Computed values

r2SCAN gives trigonal Hf1 Ho2 Os4 Re4 Sc1 in P3m1 a bulk modulus of 244 GPa.
r²SCAN+rVV10 gives Tl4Ag3AuTi2Te8 in P222 a bulk modulus of 26 GPa.
r2SCAN predicts that orthorhombic Mg3 O4 Zn1 in Pmn2₁ has a bulk modulus of 130 GPa.
r²SCAN+rVV10 predicts that Na2BaPb2TeSe3 in R3m has a bulk modulus of 39 GPa.
r²SCAN+U gives orthorhombic Cr1 Fe1 Ga1 O4 in Imma a bulk modulus of 192 GPa.
r2SCAN gives rhombohedral Sb6 Sn5 in R3̄m a bulk modulus of 43 GPa.
r2SCAN predicts that hexagonal Cs1 N36 Nb7 Si18 W2 in P6̄m2 has a bulk modulus of 71 GPa.
PBEsol gives orthorhombic Al1 Be1 O4 Sc1 in Pnma a bulk modulus of 203 GPa.
r2SCAN predicts that monoclinic B2 H1 Ir1 in P2/c has a bulk modulus of 53 GPa.
r²SCAN+rVV10 gives Ba7Ga2Bi in Cmc21 a bulk modulus of 17 GPa.
PBEsol gives LuHfN2 in R-3m a bulk modulus of 237 GPa.
r²SCAN+D4 predicts that trigonal Ir4 Li3 Te12 Zr2 in P3̄m1 has a bulk modulus of 50 GPa.
r2SCAN gives CuHgBe2InTe5 in P1 a bulk modulus of 50 GPa.
r2SCAN predicts that triclinic Bi1 Ca3 Cs1 O16 Ta2 Ti3 in P1̄ has a bulk modulus of 106 GPa.
r2SCAN predicts that monoclinic Ba1 Sc6 Te8 in P2/m has a bulk modulus of 44 GPa.
r²SCAN+rVV10 predicts that trigonal F2 O1 Th1 in P3̄c1 has a bulk modulus of 180 GPa.